- AuSnBi2 in Pmmn: DFT (r2SCAN) lattice constant a 4.002 Å, lattice constant b 4.003 Å, lattice constant c 14.57 Å, density 10.44 g/cm³, mean distance to the nearest neighbour 2.895 Å, shortest distance between two atoms 2.779 Å
- orthorhombic calcium fluoride, Na_{Ca}, 1 of 8 replaced: PET-OMat-S (machine-learned potential) substitution energy 6.36 eV
- AuCoCuSn3 in P-3m1, #164: PET-OMat-S (machine-learned potential) volume 19.7 Å³ per atom
- RbCuCl3 (rubidium copper trichloride) in I4/mmm, #139: DFT (PBEsol) calculated gap between filled and empty levels 0.000 eV